| formula | case | method | remark | result |
|---|---|---|---|---|
| bond scission in MoO(NH)Cl2* to give MoOCl2* and NH* on a β-Mo2N(001) slab terminated by Mo and N atoms | - | harmonic transition-state theory on RPBE//rev-vdW-DF2 | - | log10 of the forward rate constant in s⁻¹ at 200 °C -2.8; log10 of the forward rate constant in s⁻¹ at 300 °C 0.0; log10 of the forward rate constant in s⁻¹ at 400 °C 1.9; log10 of the backward rate constant in site⁻¹ s⁻¹ at 300 °C and unit coverages 3.9 |
| Ca-substituted polar orthorhombic HfO2 with Ca on 3.12% of cation sites and 1.56% of the O sites vacant to compensate it | (001) layer biaxially strained by -3%, one Hf31CaO63 quasirandom cell, no configurational averaging | r2SCAN+rVV10 | not checked against measurements | εr^S (static, mean) 19.1; clamped out-of-plane dielectric constant of the film (static) 21.1; one third of the trace of the optical dielectric tensor 4.70; long-axis (a) static dielectric constant, strain-clamped 16.9; ε22(0), electronic plus ionic, at fixed strain 19.5; ε33^S (static, polar axis c) 21.1 |
| the reaction HN(CH3)2* → N(CH3)2* + H* on Si-terminated IrSi(011) (axes b < a < c) | - | rev-vdW-DF2 | this method missed its lab check | ETS − EIS, with the adsorbed reactant as initial state 0.75 eV; ETS − E(gas-phase reactant) -0.96 eV |
| AlN | As_Al defect | r2SCAN with HSE06 band edges | the host's gap may be too narrow | (0/+2) transition level above the valence band 3.27 eV; (0/+2) transition level below the conduction band 2.33 eV |
| gas-phase reaction GeF4(OH2) → GeF4 + H2O | - | ωB97M(2)//PBE0-D3(BJ) | not checked against measurements | ΔH_diss(298 K) of the bond 27.0 kJ mol⁻¹ |
| bare Ru(0001) surface | surface Ru atom (bonded to 9 Ru, and to O of the adsorbate; 0.1 Å above the adsorbate-free surface's top heavy atom; one of 3 alike) beside reacted N2O (split into N2 (on Ru) and O (on Ru)), adsorbed at an areal density of 0.99/nm² | PBEsol ΔSCF on r2SCAN+rVV10 geometries | other products may be lower | Fermi-referenced Ru 3d5/2 XPS binding energy calibrated to a single measured peak 279.97 eV; ΔEB(Ru 3d5/2) relative to the substrate line -0.02 eV |
| the gas-phase reaction Ge2H6 → GeH(GeH3) + H2 | - | r2SCAN-D4//PBE0-D3(BJ) | the same calculation in ωB97M-V missed its lab check | enthalpy of activation at 298 K (one step) 175.2 kJ mol⁻¹ |
| Ir | Pt_Ir defect | r2SCAN meta-GGA | the same calculation in PBEsol missed its lab check | V_rel 1.0 Å3; dE_f/dε for biaxial strain in the (111) plane, tension positive -36 meV/%; dE_f/dε (uniaxial stress ∥ [100], tensile ε > 0) -11 meV/% |